Simulation summary

[r2SCAN+U] AgCuFeO4 [C2/m]: electric field gradient Vzz at Ag = 4.59 ×10²¹ V/m², quadrupole asymmetry parameter for silver = 0.56, electric field gradient Vzz at Fe = -6.62 ×10²¹ V/m², quadrupole asymmetry parameter for iron = 0.75
[r2SCAN shifted to the HSE06 gap + SOC] barium magnesium bismuth antimonide BaMg2BiSb [P3m1]: computed E_onset − Eg = 0.52 eV, photon energy hν at the 10 per micron onset of direct absorption = 1.77 eV, coefficient of direct absorption for 589 nm light = 18 per μm, ideal PCE at 0.5 μm absorber thickness (direct transitions only) = 17.0 %
[r2SCAN+U] potassium scandium plutonium oxide K4ScPu3O12 [I4/m]: average net Bader charge per K atom = 0.85 e, average net Bader charge per Sc atom = 2.14 e, average net Bader charge per Pu atom = 2.67 e, average net Bader charge per O atom = -1.13 e
[r²SCAN] HfSiP [P4/nmm]: density of states at the Fermi level with spin-orbit coupling = 0.29 per eV per atom, binding energy per atom relative to free atoms (SOC included) = 5.50 eV per atom
[r²SCAN] CrB-type CaSi [Cmcm]: elastic constant C11 = 104 GPa, elastic constant C12 = 30.5 GPa, elastic constant C13 = 30.4 GPa, elastic constant C22 = 102 GPa, elastic constant C23 = 29.0 GPa, elastic constant C33 = 127 GPa
[r2SCAN + SOC] actinium copper zinc phosphide AcCuZnP2 [P3m1]: VB spin splitting = 1 meV, VB spin-splitting coefficient α = 0.08 eV Å, conduction-band spin splitting Δc = 0.00 meV, conduction band spin splitting parameter αc = 0.05 eV Å
[r²SCAN] intermetallic Ti3Fe2Ga3 [P-62m]: compression modulus = 117 GPa
[r2SCAN+rVV10] C16H17N5O2 [Cc]: hole eff. mass (a direction) = 10 mₑ, mh* (∥ b) = 16 mₑ